First-principles data

crystalline Mo3Ru on amorphous ZrO2 with 7 O/nm² between them was studied in r²SCAN (remark: a learned potential made the glass), where its work function of the parted electrode equals 5.868 eV and its unrelaxed work of separation equals 3.311 J/m².
Within r²SCAN, crystalline HfTa on top of a-Al2O3, with 4.5 interfacial O atoms per nm² (remark: a learned potential made the glass) is found to have a work function of the parted electrode of 3.843 eV and a unrelaxed work of separation of 3.067 J/m².
crystalline Hf3TaN4 on top of a-ZrO2, with 4.5 interfacial O atoms per nm² was studied in r²SCAN (remark: a learned potential made the glass), where its work function of the parted electrode equals 5.896 eV.
Fe on top of a-HfO2 was studied in r²SCAN (remark: a learned potential made the glass), where its work function of the parted electrode equals 4.033 eV and its unrelaxed work of separation equals 2.399 J/m².
largely disordered Ca3Nb on amorphous HfO2 with 7 O/nm² between them was studied in r²SCAN (remark: a learned potential made the glass), where its work function of the parted electrode equals 3.020 eV.
Within r²SCAN, largely disordered AlPb on amorphous Al2O3 with 4.5 O/nm² between them (remark: a learned potential made the glass) is found to have a work function of the parted electrode of 4.783 eV.
Within r²SCAN, crystalline AlMo on top of a-Al2O3 (remark: a learned potential made the glass) is found to have a work function of the parted electrode of 4.447 eV and a unrelaxed work of separation of 1.909 J/m².
largely disordered La3Ta on top of a-ZrO2 was studied in r²SCAN (remark: a learned potential made the glass), where its work function of the parted electrode equals 2.805 eV and its unrelaxed work of separation equals 4.120 J/m².
ZnZr on top of a-HfO2 was studied in r²SCAN (remark: a learned potential made the glass), where its work function of the parted electrode equals 3.396 eV and its unrelaxed work of separation equals 2.840 J/m².
largely disordered BeZr on top of a-ZrO2, with 4.5 interfacial O atoms per nm² was studied in r²SCAN (remark: a learned potential made the glass), where its work function of the parted electrode equals 3.774 eV.
Within r²SCAN, crystalline NbZrC2 on top of a-HfO2 (remark: a learned potential made the glass) is found to have a work function of the parted electrode of 3.311 eV and a unrelaxed work of separation of 1.782 J/m².
Within r²SCAN, largely disordered AlCd on top of a-ZrO2, with 2 interfacial O atoms per nm² (remark: a learned potential made the glass) is found to have a work function of the parted electrode of 4.556 eV and a unrelaxed work of separation of 2.194 J/m².
TcTi on top of a-HfO2 was studied in r²SCAN (remark: a learned potential made the glass), where its work function of the parted electrode equals 3.816 eV and its unrelaxed work of separation equals 3.240 J/m².
Within r²SCAN, crystalline NiRu on top of a-ZrO2, with 7 interfacial O atoms per nm² (remark: a learned potential made the glass) is found to have a work function of the parted electrode of 6.136 eV and a unrelaxed work of separation of 1.631 J/m².
largely disordered IrMg on amorphous Al2O3 with 4.5 O/nm² between them was studied in r²SCAN (remark: a learned potential made the glass), where its work function of the parted electrode equals 3.804 eV.
Fe3Mg on top of a-HfSiO4 was studied in r²SCAN (remark: a learned potential made the glass), where its work function of the parted electrode equals 3.368 eV and its unrelaxed work of separation equals 1.446 J/m².
crystalline Pd on top of a-Al2O3, with 2 interfacial O atoms per nm² was studied in r²SCAN (remark: a learned potential made the glass), where its work function of the parted electrode equals 5.720 eV and its unrelaxed work of separation equals 1.222 J/m².
Within r²SCAN, crystalline HfW on top of a-Al2O3, with 7 interfacial O atoms per nm² (remark: a learned potential made the glass) is found to have a work function of the parted electrode of 4.106 eV and a unrelaxed work of separation of 2.796 J/m².
CoPb on amorphous ZrO2 was studied in r²SCAN (remark: a learned potential made the glass), where its work function of the parted electrode equals 3.919 eV and its unrelaxed work of separation equals 0.200 J/m².
Within r²SCAN, Nb3Mo on top of a-Al2O3 (remark: a learned potential made the glass) is found to have a work function of the parted electrode of 3.835 eV and a unrelaxed work of separation of 2.781 J/m².
crystalline Mo3W on top of a-Al2O3, with 4.5 interfacial O atoms per nm² was studied in r²SCAN (remark: a learned potential made the glass), where its work function of the parted electrode equals 5.091 eV and its unrelaxed work of separation equals 1.778 J/m².
Cr3Mg on top of a-HfO2 was studied in r²SCAN (remark: a learned potential made the glass), where its work function of the parted electrode equals 3.381 eV and its unrelaxed work of separation equals 1.898 J/m².
crystalline NiW on top of a-ZrO2, with 7 interfacial O atoms per nm² was studied in r²SCAN (remark: a learned potential made the glass), where its work function of the parted electrode equals 5.425 eV and its unrelaxed work of separation equals 2.504 J/m².
largely disordered CrHf on top of a-HfSiO4, with 4.5 interfacial O atoms per nm² was studied in r²SCAN (remark: a learned potential made the glass), where its work function of the parted electrode equals 3.835 eV.